Computed values

When Mg<sub>3</sub>HgS<sub>4</sub> (space group P-43m) is calculated with r²SCAN, the ρ<sub>calc</sub> is 3.56 g/cc, the E<sub>hull</sub> (compound itself excluded from the hull) is 34 meV atom⁻¹ and the cohesive energy E<sub>c</sub> is 3.46 eV atom⁻¹.

When HoNiGe<sub>2</sub> (space group Cmcm) is calculated with r²SCAN, the ρ<sub>calc</sub> is 8.84 g/cc, the E<sub>hull</sub> (compound itself excluded from the hull) is -13 meV atom⁻¹ and the density of states at the Fermi energy is 0.37 per eV per atom.

We ran r²SCAN on CoNi<sub>6</sub>Al (space group P4/mmm) and found that its ρ<sub>calc</sub> is 8.42 g/cc, its E<sub>hull</sub> (compound itself excluded from the hull) is 14 meV atom⁻¹, its cohesive energy E<sub>c</sub> is 4.73 eV atom⁻¹ and its density of states at the Fermi energy is 0.68 per eV per atom.

When BaYNi (space group Cmcm) is calculated with r²SCAN, the ρ<sub>calc</sub> is 4.89 g/cc and the cohesive energy E<sub>c</sub> is 3.72 eV atom⁻¹.

We ran r²SCAN on Y<sub>36</sub>CrMo<sub>5</sub>O<sub>72</sub> (space group P-1) and found that its ρ<sub>calc</sub> is 5.30 g/cc, its E<sub>hull</sub> (compound itself excluded from the hull) is 15 meV atom⁻¹ and its cohesive energy E<sub>c</sub> is 6.90 eV atom⁻¹.

We ran r²SCAN on NpGa<sub>4</sub> (space group Imma) and found that its ρ<sub>calc</sub> is 9.05 g/cc, its E<sub>hull</sub> (compound itself excluded from the hull) is 6 meV atom⁻¹, its cohesive energy E<sub>c</sub> is 3.53 eV atom⁻¹ and its density of states at the Fermi energy is 0.28 per eV per atom.

When NpRh<sub>3</sub>Zn<sub>2</sub> (space group P-3m1) is calculated with r²SCAN, the ρ<sub>calc</sub> is 12.12 g/cc, the E<sub>hull</sub> (compound itself excluded from the hull) is -9 meV atom⁻¹, the cohesive energy E<sub>c</sub> is 4.52 eV atom⁻¹ and the density of states at the Fermi energy is 0.48 per eV per atom.

When Fe<sub>13</sub>Sn<sub>3</sub> (space group Pm-3m) is calculated with r²SCAN, the ρ<sub>calc</sub> is 8.41 g/cc, the E<sub>hull</sub> (compound itself excluded from the hull) is 66 meV atom⁻¹, the cohesive energy E<sub>c</sub> is 4.34 eV atom⁻¹ and the density of states at the Fermi energy is 0.49 per eV per atom.